Simulation summary

Compound, Space group, Case, Method, Remark, Result
"decomposition CH3CHCH* → CH3CCH* + H* over MnP-structured RhSi (011), Si termination, axes b < a < c", -, -, optB88-vdW//rev-vdW-DF2, the same calculation in rev-vdW-DF2 missed its lab check, activation barrier from the adsorbed reactant 1.17 eV
Hf(NEt2)4 adsorbed on amorphous SiO2 with 4.1 OH per nm², -, "coverage 0.34 per nm², reacted: HfC16H41N4 (with H from the surface, on O)", rev-vdW-DF2//r2SCAN+rVV10, "the same calculation in r2SCAN+rVV10 missed its lab check; one small patch, and a learned potential made the glass; the surface is metastable, as it has a lower form; other products may be lower", reactive adsorption energy from the gas (negative if exothermic) -2.11 eV
rhombohedral indium gallium zinc oxide, #160, substitutional phosphorus impurity at the gallium site, r2SCAN with HSE06 band edges, a further charge may be stable, highest stable charge 2 e; lowest stable charge 0.00 e
Al(dmap)(CH3)2 adsorbed on Ni(111), -, dmap: 1-dimethylamino-2-propoxide, r2SCAN+rVV10//rev-vdW-DF2, the same calculation in rev-vdW-DF2 missed its lab check, "adsorption energy (negative if bound) -1.50 eV; formation energy (against Al(s), CH4(g), H2O(g), NH3(g) and H2(g)) 3.28 eV"